Task: estimate the PBEsol on HSE06 geometries result for interstitial N in zinc-blende GaAs in F-43m (charge 0, spin 1/2, about C2v symmetry, nucleus: Ga with 4 As at 2.43 to 2.45 Å, 5.8 Å from the atom with the most spin, mean of 4 alike).
Answer: N↑ − N↓ in the atom's Voronoi cell 0.009 electrons

Task: estimate the r²SCAN on HSE06 geometries result for Cu at the Ga position (CuGa) in GaN (charge +1, spin 3/2, about C3v symmetry, nucleus: Cu with 4 N at 1.96 Å, part of the defect and with the most spin).
Answer: N↑ − N↓ in the atom's Voronoi cell 0.842 electrons

Task: estimate the HSE06 hybrid DFT result for the C–H complex (C<sub>i</sub>–H<sub>i</sub>) in Si (charge 0, spin 1/2, about C1 symmetry, nucleus: Si with 1 C at 1.89 Å and 3 Si at 2.32 to 2.43 Å, 3.15 Å from the atom with the most spin).
Answer: N↑ − N↓ in the atom's Voronoi cell 0.016 electrons, s-projected spin magnetization within the atom's PAW sphere 0.006 electrons, p-orbital spin population in the atom's PAW sphere 0.005 electrons and d-orbital spin population in the atom's PAW sphere 0.001 electrons

Q: What does r²SCAN on HSE06 geometries give for As on Si's site next to interstitial O in 4H-SiC in P63mc (4H polytype, charge 0, spin 1/2, on the quasi-cubic site of Si, about C1 symmetry, nucleus: C with 4 Si at 1.88 to 1.90 Å, 3.6 Å from the atom with the most spin) (remark: this charge is never the stable one; probably depends on the cell's size)?
A: The N↑ − N↓ in the atom's Voronoi cell is 0.006 electrons.

Q: What does HSE06 hybrid DFT give for P on Si's site in alpha-quartz SiO2 in P3221 (charge 0, spin 1/2, about C2 symmetry, nucleus: Si with 4 O at 1.60 to 1.63 Å, 3.06 Å from the atom with the most spin, mean of 2 alike) (remark: this charge is never the stable one)?
A: The N↑ − N↓ in the atom's Voronoi cell is 0.001 electrons and the d-orbital spin population in the atom's PAW sphere is 0.001 electrons.

Task: estimate the DD-PBE0 on HSE06 geometries result for a vacancy of O in monoclinic HfO2 in P21/c (charge +1, spin 1/2, on the O site with 3 Hf at a mean 2.08 Å, about C1 symmetry, nucleus: Hf with 7 O at 2.04 to 2.25 Å, 3.39 Å from the atom with the most spin).
Answer: N↑ − N↓ in the atom's Voronoi cell 0.004 electrons

Task: estimate the PBEsol on HSE06 geometries result for a missing P atom (VP) in InP (charge +2, spin 1/2, about C3v symmetry, nucleus: P with 4 In at 2.55 to 2.56 Å, 6.27 Å from the atom with the most spin, mean of 6 alike) (remark: this charge is never the stable one).
Answer: N↑ − N↓ in the atom's Voronoi cell 0.004 electrons

Task: estimate the PBEsol on HSE06 geometries result for an oxygen–tin divacancy (VO–VSn) in rutile SnO<sub>2</sub> (charge -1, spin 1/2, about C1 symmetry, nucleus: Sn with 6 O at 2.02 to 2.08 Å, 3.93 Å from the atom with the most spin).
Answer: N↑ − N↓ in the atom's Voronoi cell 0.000 electrons